Simulation summary

Compound  Space group  System  Method  True tensile stress (at 1% tensile strain) [GPa]  True tensile stress (at 2.5% tensile strain) [GPa]  True tensile stress (at 5% tensile strain) [GPa]  True tensile stress (at 6.2% tensile strain) [GPa]  True tensile stress (at 7.5% tensile strain) [GPa]  True tensile stress (at 10% tensile strain) [GPa]
copper (Cu)  Fm-3m, No. 225  ordered substitutional alloy with Sc occupying 1/16 of the Cu sites, neutral Cu15Sc cell of symmetry Im-3m, in tension along [110], other stresses relaxed  RPBE  0.92  2.11  3.22  3.36  3.30  2.54